When WMoS2Te2 [Pm] is calculated with PBE+D3(BJ), the average layer-to-layer distance is 6.484 Å. When P(Ge) (site 9 of 12) in Ge3C [#160] (dopant: P, 2.78%) is calculated with DFT (PBEsol), the near-Fermi-level density of states (DOS, window half-width ≈ 0.4 eV) is 0.189 states/eV per atom. When Sn(In) (next to 3 As and 1 Sb) in CuPt-ordered In2AsSb (1 in every 14 substituted) is calculated with DFT (PBE) (remark: doubtful: it includes the strain energy of another functional's geometry), the energy of substitution is 0.67 eV. When GaScGeSiO7 [#1] is calculated with DFT (r2SCAN), the average electron effective mass is 0.47 mₑ.